formula & symmetry & case & theory & remark & result \\
\hline
pararammelsbergite (nickel diarsenide) & - & structure optimized with r2SCAN, axes chosen so that c > b > a & r2SCAN meta-GGA & - & ballistic-limit conductance per cross-sectional area, current crossing the (001) plane 0.148 ×10¹⁵ S/m²; ballistic-limit conductance per cross-sectional area, current crossing the (100) plane 0.121 ×10¹⁵ S/m²; ballistic-limit conductance per cross-sectional area, current crossing the (010) plane 0.124 ×10¹⁵ S/m²; ballistic-limit conductance per cross-sectional area, current crossing the (110) plane 0.124 ×10¹⁵ S/m²; ballistic-limit conductance per cross-sectional area, current crossing the (101) plane 0.130 ×10¹⁵ S/m²; ballistic-limit conductance per cross-sectional area, current crossing the (011) plane 0.138 ×10¹⁵ S/m² \\
amorphous InGaZnO4 & - & O atom (bonded to 1 In, 1 Ga and 1 Zn; 3.73 Å from the defect) at an O vacancy holding two H (charge +2; as one H on metal and a hydroxyl; the missing O was bonded to 2 In, 1 Ga and 1 Zn; nearest metals Ga at 2.0 Å, In at 2.2 Å, Zn at 2.5 Å, In at 2.5 Å and Zn at 3.2 Å) & r2SCAN meta-GGA & not checked against measurements; a learned potential made the glass; without the cell's charged background, about 0.2 eV higher per unit of positive charge; with the core hole its sign may differ & initial-state O 1s core-level binding energy shift relative to the O average in the defect-free film -0.09 eV; initial-state chemical shift of the O 1s XPS binding energy from the same atom's defect-free value 0.21 eV \\
amorphous InGaZnO_x (In/Ga/Zn molar ratio 1/4/1) & - & O atom (neighbours Ga at 1.84 Å (which has 5 O), Ga at 2.09 Å (6 O), In at 2.20 Å (5 O), Ga at 2.25 Å (4 O); 2.43 Å from the defect) at an O vacancy (charge 0; the missing O was bonded to 3 Ga; nearest metals Ga at 1.5 Å, Ga at 1.7 Å, Ga at 2.3 Å, Ga at 3.1 Å and Zn at 3.1 Å) & LAK on r²SCAN geometries & such values missed their lab check; a learned potential made the glass & ¹⁷O QCC (C_Q) 2.50 MHz; η (EFG) 0.21 \\
am-Ga2O3 & - & O atom (bonded to 4 Ga at 1.91 to 2.04 Å), pristine structure from quench run 3 & LAK on r²SCAN geometries & such values missed their lab check; a learned potential made the glass & ¹⁷O QCC (C_Q) 2.17 MHz \\
gas-phase dissociative electron attachment e⁻ + GeH3(OtBu) → GeH3⁻ + OtBu & - & - & PBE0-D3(BJ)//ωB97X-D3(BJ) & not checked against measurements & reaction threshold energy from thermochemistry at 0 K 1.97 eV \\
wurtzite Al0.75Sc0.25N:Si with 12.5% cation-site substitution and 4.17% of cation sites vacant for charge compensation & - & fully relaxed, single Al28Sc12Si6N48 SQS, single domain & r²SCAN+rVV10 & not checked against measurements & C11 311 GPa; C12 143 GPa; C13 115 GPa; C33 250 GPa; C44 104 GPa \\
isolated system of one neutral germanium atom and one neutral niobium atom & - & minimum-energy electronic state among those found & scalar-relativistic r²SCAN & - & splitting between the two lowest-energy electron configurations found (R = 2 Å) 0.79 eV; splitting between the two lowest-energy electron configurations found (R = 2.2 Å) 0.23 eV \\
Si vacancy near the interface of pseudomorphic Si0.75Ge0.25 on Si(001) & - & Si side of interface 1, 3.4 Å in, site bound to 4 Si & HSE06 hybrid DFT & one site in one model; this method missed its lab check; includes rebonding & ε_vert(-1→-2) − E_VBM(Si0.75Ge0.25) 0.97 eV; lattice relaxation energy following the vertical -1 → -2 transition 0.37 eV; ε_vert(-2→-1) − E_VBM(Si0.75Ge0.25) 0.43 eV; lattice relaxation energy following the vertical -2 → -1 transition 0.18 eV; ΔQ between the relaxed geometries of charge states -1 and -2 6.0 amu^½ Å \\
gaseous In(NCO)3 & - & name: tris(isocyanato)indium & B2GP-PLYP-D3(BJ)//ωB97X-D3(BJ) & not checked against measurements & VIE 11.42 eV; adiabatic IE 10.56 eV; vertical first electron affinity 1.04 eV; adiabatic electron affinity 2.81 eV; E(neutral) − E(anion) at the anion's equilibrium geometry 3.93 eV \\
SiHCl3* → SiHCl2* + Cl* on Cu(111) & - & - & rev-vdW-DF2 & not checked against measurements & reaction energy for separately adsorbed reactants and products -0.55 eV \\
BCl⁺ + I + 2e⁻ channel in electron ionization of gaseous BClI & - & - & r²SCAN-D4//ωB97X-D3(BJ) & not checked against measurements & reaction threshold energy from thermochemistry at 0 K 11.88 eV \\
amorphous InGaZnO_x (In/Ga/Zn molar ratio 1/3/2) & - & O atom (bonded to 2 Ga and 1 Zn; 3.63 Å from the defect) at an O vacancy holding two H (charge +2; as one H on metal and a hydroxyl; the missing O was bonded to 2 In and 1 Ga; nearest metals Ga at 1.9 Å, In at 2.1 Å, In at 2.2 Å, Ga at 3.2 Å and Ga at 3.2 Å) & r2SCAN meta-GGA & not checked against measurements; a learned potential made the glass; without the cell's charged background, about 0.2 eV higher per unit of positive charge; with the core hole its sign may differ & initial-state O 1s core-level binding energy shift relative to the O average in the defect-free film 0.21 eV; initial-state chemical shift of the O 1s XPS binding energy from the same atom's defect-free value 0.22 eV \\
hexagonal carborundum (SiC) & P63mc & interstitial copper atom at a (0001) triple Shockley fault (3SSF) with (5,3) stacking, 4H polytype, Zhdanov notation read toward the Si face, charge state +1, relative to its most stable bulk site on the lower-energy side of the polar fault & PBEsol on rescaled r²SCAN geometries (VASP) & not checked against measurements; uncertain by about 0.01 eV from the potential step across the fault & E_site (2.2 Å from the fault midplane toward the anion face, neighbors: 4 C) 0.105 eV; E_site (4.7 Å from the fault midplane toward the anion face, neighbors: 4 C) 0.042 eV \\
amorphous InGaZnO_x (In/Ga/Zn molar ratio 2/1/2) & - & mean spectrum of 8 random O atoms, defect-free quenched configuration #3, spectral broadening 1 eV, measured ZnO peak used as the energy calibration standard & LAK with a full core hole on r²SCAN geometries & not checked against measurements; a learned potential made the glass & O K-edge peak absorption cross section (single peak) 1.01 Mb \\
monoclinic ordered Ga0.125Al0.875N & Cm & Fe on the Al site (Fe_Al), atomically ordered alloy, substitution at the 2a Wyckoff site, 4 neighbouring N atoms, average site–N distance 1.90 Å, atoms exchanged with the pure elements & r²SCAN with HSE06 band edges & not checked against measurements & defect formation energy with E_F halfway between the VBM and CBM 3.57 eV; stable charge state q at midgap E_F 0.00 e \\
amorphous In-Ga-O with In:Ga = 3:1 & - & O atom (neighbours Ga at 1.90 Å (which has 4 O), In at 2.13 Å (6 O), In at 2.13 Å (5 O), In at 2.49 Å (6 O)), defect-free quenched configuration #2, spectral broadening 1 eV, measured ZnO peak used as the energy calibration standard & r²SCAN with half a core hole & such values missed their lab check; a learned potential made the glass & O K-edge onset energy (σ = 0.25 Mb) 532.07 eV; O K-edge XAS intensity-weighted average energy (IWAE, 528–548 eV) 538.38 eV; energy position of peak 1 of 2 in the O K-edge X-ray absorption near-edge structure 535.6 eV; photon energy of O K-edge absorption peak 2 of 2 537.6 eV \\
gas-phase reaction MoH2Cp2 + Si(NH2)3 → MoHCp2 + SiH(NH2)3 & - & second reactant: a molecular model of a K centre, which is a threefold Si with an unpaired electron; surface modeled: silicon nitride & transition-state theory with Eckart tunneling on PBE0-D3(BJ)//ωB97X-D3(BJ) & not checked against measurements; overstated, as the saddle lies below the reactants & log10 of the high-pressure-limit rate constant (cm³ molecule⁻¹ s⁻¹) at 100 °C -9.8; log10 of the high-pressure-limit rate constant (cm³ molecule⁻¹ s⁻¹) at 200 °C -10.8; log10 of the high-pressure-limit rate constant (cm³ molecule⁻¹ s⁻¹) at 300 °C -11.5; log10 of the high-pressure-limit rate constant (cm³ molecule⁻¹ s⁻¹) at 400 °C -12.1 \\
B4 zinc monoxide & - & complex formed by Mg on the Zn site and the H interstitial (Mg_Zn–H_i), charge +1, Cs symmetry, local vibrational mode: the 4th highest of 7 found about its light atoms & r2SCAN meta-GGA & may lie within the host's longitudinal optical band & KE(defect Mg)/KE(mode) 0.25; fraction of the mode's kinetic energy on an O atom 1.94 Å from the defect's Mg (larger fraction of 2 such atoms) 0.20; fractional contribution to the mode's kinetic energy from the smaller contributor of 2 oxygen atoms 1.94 Å from the defect's magnesium 0.20; angle between the c axis and the displacement of the defect Mg atom 90 degrees \\
amorphous In-Ga-Zn oxide (In:Ga:Zn = 1:3:6) & - & O atom (bonded to 2 In and 2 Zn at 1.85 to 2.25 Å), defect-free, quenched sample 2 & r2SCAN meta-GGA & such values missed their lab check; a learned potential made the glass & ¹⁷O QCC (C_Q) 1.75 MHz; η (EFG) 0.20 \\
tetragonal ordered Ge0.25Si0.75 & P-4m2 & Mo interstitial (Mo_i), alloy with ordered site occupancies, growth conditions best suited to forming the defect, μ_Mo − μ_Mo(elemental) = -1.41 eV & r²SCAN with HSE06 band edges & a lower state may be missing; the defect may not keep this charge in a larger cell; not checked against measurements & E_form at the VBM (q = -2) 6.73 eV \\
hexagonal tungsten monocarbide (WC) & P-6m2 & suspended 0.85 nm diameter [2-1-10]-oriented nanowire, wire stoichiometry W8C8, 16 atoms in the 1D unit cell, temperature 300 K, axial current flow & PBEsol + non-self-consistent spin-orbit coupling on rescaled r²SCAN geometries & not checked against measurements; functionals differ widely on its moments; its moments gain little, and may vanish with more k-points; run without spin, though it may be magnetic & ballistic conductance G with a rigid -0.2 eV shift of the Fermi level 4.55 G₀; ballistic conductance G with a rigid -0.1 eV shift of the Fermi level 5.58 G₀; ballistic conductance G with a rigid +0.1 eV shift of the Fermi level 5.42 G₀; ballistic conductance G with a rigid +0.2 eV shift of the Fermi level 6.69 G₀ \\
a-SiO2 (4.1 OH/nm²) & - & trichloro(cyclopentadienyl)hafnium adsorbed on a full inhibitor layer of (dimethylamino)trimethylsilane (bound by SiMe3(NMe2) + H* → SiC3H9* + C2H7N; 2.8 per nm²), less one molecule per cell,, 1.45 nm² supercell, gas pressure 10 Pa & transition-state theory on HSE06-D3(BJ)//r²SCAN+rVV10 & not checked against measurements; one patch of a glass that a learned potential made; the slab has a lower form; with estimated vibrations & log10(θ) at adsorption-desorption equilibrium for the intact molecule, 250 °C, reactions ignored -6.4 \\
amorphous InGaZnO_x (In/Ga/Zn molar ratio 2/2/1) & - & Ga atom (bonded to 4 O at 1.81 to 1.88 Å), pristine structure from quench run 1 & r²SCAN with semicore states & such values missed their lab check; a learned potential made the glass; the sign means little, as η is near 1 & ⁷¹Ga C_Q 9.3 MHz \\
lone Ru adatom at an A-type step edge on the Ru(0001) surface & - & - & r²SCAN+rVV10 & this method missed its lab check on barriers; the program warned about an electronic state; the slab's magnetism may be an artefact & E_d on the upper terrace (hop mechanism) 0.496 eV; excess energy of the hop-down transition state over the terrace-hop transition state 0.573 eV; E_ES (exchange), descent saddle relative to terrace saddle 0.113 eV \\